Computed values

crystal	symmetry	system	functional	remark	result
tetragonal YbAu2Si2	I4/mmm, No. 139	-	r2SCAN	-	calculated band-gap energy 0.0 eV
monoclinic Ru5Rh4Pt	Pm, No. 6	neutral ruthenium vacancy defect (site 4 of 5), 40-atom host supercell	HSE06	-	density of states N(E) averaged over approximately EF ± 0.4 eV 0.859 states/eV per atom
triclinic Sc3Te2S2	P-1, No. 2	substitutional phosphorus on the sulfur site, 1 in every 10 substituted	optB88-vdW	-	density of states N(E) averaged over approximately EF ± 0.4 eV 0.303 states/eV per atom
triclinic NbW2MoS8	P1, No. 1	-	rVV10	-	density of states N(E) averaged over approximately EF ± 0.4 eV 0.309 states/eV per atom
rhombohedral InGa4NAs4	R3m, No. 160	substitutional cadmium on the gallium site (site 1 of 4), 1 in every 16 substituted	r²SCAN+D3(BJ)-ATM	doubtful: it includes the strain energy of another functional's geometry	substitution energy 1.4 eV
orthorhombic CsNa2H2F	Immm, No. 71	(010) surface plane, d_slab = 11.5 Å	HSE06	-	electron affinity χ 0.6 eV
Hf2SnS4Se2	Cm	-	sX-LDA	doubtful	CBM effective mass 0.64 m0
monoclinic CaMnCl6	C2, No. 5	2D sheet, 2-layer stack	LDA	-	largest on-site spin moment 3.084 Bohr magnetons
cubic Sr2FeNbO6 (strontium iron niobate)	Fm-3m, No. 225	substitutional zinc on the iron site, 1 in every 4 substituted	r²SCAN+rVV10	not the ground state	net spin magnetic moment per cell 14 Bohr magnetons; largest on-site spin moment 3.856 Bohr magnetons
tetragonal Hf2Ge	I4/mcm, No. 140	substitutional nickel on the germanium site, 1 in every 8 substituted	HSE06	-	substitution energy 2.0 eV
orthorhombic ordered Cs0.25Rb0.75BrF	Amm2, No. 38	-	r²SCAN+D4	-	CBM effective mass 1.36 m0
MnPt7Ge2	I4/mmm	(100) surface, 7.9 Å film	PBEsol	-	vacuum work function 5.1 eV